| compound | case | theory | remark | molecular E_ads, negative for exothermic adsorption [eV] |
|---|---|---|---|---|
| amorphous HfO2 with 6.7 OH per nm² | HfCl4 adsorbed on a full inhibitor layer of aniline (bound by aniline + OH* → C6H6N* + H2O; 4.2 per nm²), less one molecule per cell,, 1.19 nm² cell | optB88-vdW//r²SCAN+rVV10 | not checked against measurements; it binds more strongly between the inhibitors; one patch of a glass that a learned potential made | -0.84 |
| amorphous Si3N4 with surface densities of 4.3 NH2 and 4.3 NH per nm² | 1,3-dimethylimidazol-2-ylidene adsorbed, lateral cell area: 1.16 nm² | ωB97M-V//r²SCAN+rVV10 | not checked against measurements; one patch of a glass that a learned potential made; the slab has a lower form | -1.01 |
| clean TiN(100) | H2 adsorbed on a full inhibitor layer of hexamethyldisilazane (bound by SiMe3(NHSiMe3) → Si2C6H18N* + ½ H2; 1.7 per nm²), lateral cell area: 1.78 nm² | optB88-vdW//r²SCAN+rVV10 | r2SCAN+rVV10 missed its lab check on layers' densities and losses | -0.07 |
| disordered RuO2/Ru(0001) with 3.8 OH nm⁻², a stand-in for ruthenium's native oxide | HfCl4 adsorbed, lateral cell area: 1.57 nm² | optB88-vdW//r²SCAN+rVV10 | not checked against measurements; includes a change of the surface's moments; its electronic state is in doubt; one patch of a glass that a learned potential made | -1.91 |
| methylated amorphous SiO2 with 2.8 × 10¹⁴ Si-CH3/cm² and 1.4 × 10¹⁴ OH/cm² (SiOCH model) | butylphosphonic acid adsorbed, lateral cell area: 1.45 nm² | optB88-vdW//r²SCAN+rVV10 | not checked against measurements; one patch of a glass that a learned potential made; the slab may have a lower form | -1.42 |
| bare Mo(110) | MoO2Cl2 adsorbed on a full inhibitor layer of pivalic acid (bound by tBuCOOH → C5H9O* + O* + ½ H2; 2.6 per nm²), less one molecule per cell,, 1.54 nm² cell | rev-vdW-DF2//r²SCAN+rVV10 | not checked against measurements | -3.79 |
| amorphous Al2O3 with 7.2 OH/nm² | tricarbonyl(cycloheptatriene)molybdenum adsorbed on a full inhibitor layer of (dimethylamino)trimethylsilane (bound by SiMe3(NMe2) + H* → SiC3H9* + C2H7N; 2.7 per nm²), less one molecule per cell,, lateral cell area: 1.11 nm² | rev-vdW-DF2//r²SCAN+rVV10 | not checked against measurements; one patch of a glass that a learned potential made; the slab has a lower form | -0.83 |
| bare W(110) | trimethylaluminium adsorbed on a full inhibitor layer of acetic acid (bound by AcOH → C2H3O2* + ½ H2; 7.4 per nm²), 1.48 nm² cell | rev-vdW-DF2//r²SCAN+rVV10 | not checked against measurements | -1.07 |